Computed values

1. WNbAlMgN4 (space group No. 156), (01-12) slab: r2SCAN γ_surf 2.48 J/m2
2. SrCrCoPdP3 (space group Cmcm): r2SCAN mean atomic volume 17.1 Å^3/atom
3. Pd3TiSi3 (space group No. 62): r2SCAN volumetric mass density 7.12 g/cm3, energy relative to competing phases 189 meV atom⁻¹, atomization energy per atom 4.91 eV per atom, Fermi-level density of states 0.36 per eV per atom
4. Mg3Be2(CN2)5 (space group C2/m), (010) surface: r2SCAN γ_surf 0.40 J/m2
5. Be3Sb2P4 (space group No. 119): r2SCAN+rVV10 mean atomic volume 18.9 Å^3/atom
6. CoSrSb2S5 (space group No. 127): r2SCAN calculated bandgap energy 0.00 eV
7. Ga2TaGe2 (space group No. 84): r2SCAN volumetric mass density 9.50 g/cm3, energy relative to competing phases 226 meV atom⁻¹, atomization energy per atom 4.21 eV per atom, Fermi-level density of states 0.33 per eV per atom
8. Rh2Ga2FeCu3O9 (space group No. 187): r2SCAN+U+rVV10, by a search for non-collinear orders net magnetisation with non-collinear spins allowed 0.00 μB per formula unit